DFT results

Within r2SCAN+rVV10, tetragonal Hf0.5Zr0.5O2:Y,P (P42/nmc, 3.12% Y and 3.12% P relative to all cations) (zero stress, one Hf15Zr15YPO64 special quasirandom structure (SQS)) is found to have an effective coordination number of P of 4.0, a mean bond length of P of 1.564 Å, an effective coordination number of O of 3.2 and a mean bond length of O of 2.106 Å.